compound & space group & functional & result \\
\hline
AsTeSe4 & C2/m & r2SCAN+D4 & E$_{form}$ 0.0 eV per atom \\
BiCuP2Se6 & R-3 & r2SCAN+rVV10 & total magnetic moment per atom 0.0 μB/atom \\